First-principles data

We ran DFT-r2SCAN on Co2SnAs (space group P21/c) and found that its calculated electronic band gap E$_g$ with SOC included is 0.00 eV.
When B$_{12}$LaMg (space group P4/mmm, no. 123) is calculated with DFT-r2SCAN, the first-neighbor distance r(B–B) is 1.64 Å, the nearest-neighbour bond length d(Mg–B) is 3.02 Å and the nearest-neighbour bond length d(La–B) is 3.03 Å.
We ran r2SCAN+rVV10 on Ca3Ga2Cl8 (space group C2/m) and found that its number of electrons in occupied 4s states per Ga atom is 2.0, its Ga 4s-band center vs. VBM (occupied states) is -2.24 eV, its number of electrons in occupied 4p states per Ga atom is 0.8, its number of electrons in occupied 3p states per Cl atom is 5.7 and its Cl 3p-band center vs. VBM (occupied states) is -2.22 eV.
When Ag$_6$Ba$_2$La (space group P6/mmm, no. 191) is calculated with DFT-r2SCAN, the ρλ along the worst axis is 28.0 ×10⁻¹⁶ Ω m².
As measured, LuBr3 (R-3) has a density of 5.17 g/cm³ (given as specific gravity). When lutetium bromide (LuBr$_3$) (space group C2/m, no. 12) is calculated with r2SCAN+rVV10, the energy above the convex hull is 0.0 meV atom⁻¹, the cohesive energy per atom is 4.32 eV atom⁻¹ and the D$_{calc}$ is 5.27 g/cm^3.
We ran r2SCAN+rVV10 on Rb2CeSm2Se6 (space group C2/m) and found that its a-axis hole mass m$_h$,a is 0.96 m0, its hole effective mass along b is 1.1 m0 and its hole effective mass perpendicular to the ab plane is 9.9 m0.
We ran DFT-r2SCAN on InZn$_4$Zr$_5$ (space group P4/mmm, no. 123) and found that its number of electrons in occupied 5p states per In atom is 2.4 and its DOS-weighted average of E − E$_F$ over occupied In 5p states is -2.89 eV.
When AgK$_2$S$_4$Sb (space group Pnn2, no. 34) is calculated with r2SCAN+rVV10, the electron m* (∥ b) is 0.52 m0, the electron effective mass along [001] is 0.54 m0 and the effective mass of electrons along the crystallographic a axis is 0.54 m0.
We ran r2SCAN+rVV10 on ScPaBr6 (space group C2/m) and found that its nearest-neighbour bond length d(Sc–Br) is 2.69 Å and its nearest-neighbour bond length d(Pa–Br) is 2.84 Å.
We ran DFT-r2SCAN on AgF$_5$Na$_4$ (space group Immm, no. 71) and found that its electron band mass is 0.72 m0.
When Ba2AmMoO6 (space group C2/m) is calculated with r2SCAN+U, the total magnetic moment per atom is 0.0 Bohr magnetons per atom.
We ran DFT-r2SCAN on Mo$_2$RhTa$_3$ (space group Cmmm, no. 65) and found that its ρλ along the worst axis is 17.7 ×10⁻¹⁶ Ω m².
We ran DFT-r2SCAN on AlCoLiV (space group F$\bar{4}$3m, no. 216) and found that its density-of-states mass of conduction electrons is 1.4 m0, its 300 K effective density of conduction-band states N$_C$ is 4.3e+19 cm⁻³, its energy separation to the next conduction band is 0.39 eV, its effective mass of a hole (m*$_h$) is 0.50 m0, its density of states effective mass of holes is 1.6 m0 and its valence band effective density of states N$_v$ at 300 K is 5.1e+19 cm⁻³.
When GaMnZn$_3$ (space group C2/c, no. 15) is calculated with DFT-r2SCAN, the volume per atom is 14 Å^3/atom.
When ordered ScI$_{1.5}$Cl$_{0.5}$ (space group C2/m, no. 12) is calculated with r2SCAN+rVV10, the calculated electronic band gap is 0.3 eV.
When As$_2$O$_2$TiY$_2$Zn (space group P$\bar{4}$m2, no. 115) is calculated with DFT-HSE06, the maximum absolute local magnetic moment on Ti (atomic-sphere integration) is 0.89 Bohr magnetons.